At the optB86b-vdW level, ScSe3 [P21/m] shows a density of 5.05 g/cm³, an energy above competing phases of 111 meV/atom and a states at Fermi level of 0.48 per eV per atom.
According to r²SCAN+rVV10, CuSbP2Te6 [R-3] has a density of 5.58 g/cm³, an energy above competing phases of 138 meV/atom and a cohesive energy of 2.85 eV/atom.
At the r²SCAN+rVV10 level, MoCoB [Pnma] shows a density of 9.16 g/cm³, an energy above competing phases of 2 meV/atom, a cohesive energy of 6.16 eV/atom and a states at Fermi level of 0.26 per eV per atom.
At the r²SCAN+rVV10 level, Zn4TeSe3 [Pmm2] shows a density of 5.47 g/cm³, an energy above competing phases of 15 meV/atom and a cohesive energy of 2.91 eV/atom.
At the r2SCAN level, AgCa2Ge2 [C2/m] shows a density of 4.83 g/cm³, an energy above competing phases of 9 meV/atom, a cohesive energy of 3.57 eV/atom and a states at Fermi level of 0.32 per eV per atom.
According to PBEsol, V4SnO12 [C2/c] has a density of 4.17 g/cm³ and an energy above competing phases of 36 meV/atom.
According to r2SCAN, Zr8F [P-3m1] (non-spin-polarized) has a density of 6.44 g/cm³, a cohesive energy of 5.64 eV/atom and a states at Fermi level of 0.692 per eV per atom.
At the r²SCAN+U+rVV10 level, NaLiNi2I2O12 [P2] shows a density of 4.86 g/cm³ and an energy above competing phases of 72 meV/atom.